r2SCAN+rVV10 predicts that an M-phase (P21/c) Hf₀.₅Zr₀.₅O₂ (1̄11) film with 5 layers of metal ions and vacuum on both sides (Hf/Zr alternating plane by plane, after adsorption of 2 H₂O per side per 44 Å² cell) (remark: not checked against measurements; sensitive to the arrangement of H; the k-mesh can miss a band edge) has an ionisation potential referenced to the higher of the two faces' vacuum levels of 6.59 eV, a surface ionization potential on the side where the vacuum level lies lower of 6.54 eV, a depth of the conduction band minimum below the higher of the two surface vacuum levels of 2.25 eV, an EA (lower-vacuum-level face) of 2.20 eV and a theoretical band-gap energy (counting any surface states) of 4.34 eV. one-shot HSE06 on r2SCAN+rVV10 orbitals and geometries gives a free-standing (101) film of 8 cation layers cut from polar orthorhombic (Pca21) HfO2 (polar axis c, with 1 × (F⁻ added on the positive face and H⁺ added on the negative face) per 36 Å² cell) (remark: this method missed its lab check; sensitive to the arrangement of H; the k-mesh can miss a band edge) an E_vac − E_VBM(bulk) at the positive polar surface of 7.80 eV and an E_vac − E_VBM(bulk) at the negative polar surface of 6.92 eV. one-shot HSE06 on r2SCAN+rVV10 orbitals and geometries predicts that an unsupported 5-cation-layer ZrO₂ (101) slab cleaved from the tetragonal P42/nmc phase (Miller indices based on a 3.6 × 3.6 × 5.2 Å unit cell, each surface carrying 1 extra O in peroxide form per 45 Å² cell) (remark: not checked against measurements; the k-mesh can miss a band edge) has a mean ionization potential (IP) of the top and bottom surfaces of 7.67 eV, an electron affinity χ (two-surface average) of 3.03 eV and a theoretical band-gap energy (counting any surface states) of 4.63 eV. r2SCAN+rVV10 predicts that a free-standing (100) film of 6 cation layers cut from θ (C2/m) Al2O3 (indexed on a 11.8 × 2.9 × 5.6 Å cell, 2×1 cell, with 3 H2O taken up on each face per 33 Å² cell) (remark: not checked against measurements; some molecules are loosely bound and turn easily; sensitive to the arrangement of H; the k-mesh can miss a band edge) has a mean ionization potential (IP) of the top and bottom surfaces of 5.54 eV, an electron affinity χ (two-surface average) of 1.12 eV and a theoretical band-gap energy (counting any surface states) of 4.41 eV. HSE06 on r2SCAN+rVV10 geometries gives a free-standing slab model of the anatase (I41/amd) TiO₂ (110) surface containing 6 cation layers (without adsorbed species) (remark: not checked against measurements; the k-mesh can miss a band edge) a mean ionization potential (IP) of the top and bottom surfaces of 8.09 eV, an electron affinity χ (two-surface average) of 3.79 eV and a theoretical band-gap energy (counting any surface states) of 4.30 eV. one-shot HSE06 on r2SCAN+rVV10 orbitals and geometries predicts that a (101̄0)-cut slab of B4 (wurtzite, P63mc) GaN with 6 cationic layers and vacuum on both sides (uncapped, biaxial strain: -2%) (remark: this method missed its lab check; the k-mesh can miss a band edge) has an E_vac − E_VBM(bulk) averaged over both surfaces of 6.57 eV. HSE06 on r2SCAN+rVV10 geometries predicts that a free-standing (0001) film of 5 cation layers cut from layered hexagonal (P63/mmc) AlN (pristine surface, indexed using lattice parameters 3.3, 3.3 and 4.1 Å) (remark: this method missed its lab check; the k-mesh can miss a band edge) has an E_vac − E_VBM(bulk) averaged over both surfaces of 5.46 eV. one-shot HSE06 on r2SCAN+rVV10 orbitals and geometries gives free-standing SnO₂(100) (α-PbO₂-type parent phase, Pbcn, No. 60, thickness of 4 cation layers) (pristine surface, indexed using lattice parameters 4.7, 5.7 and 5.2 Å) (remark: not checked against measurements; the k-mesh can miss a band edge) a mean ionization potential (IP) of the top and bottom surfaces of 9.13 eV.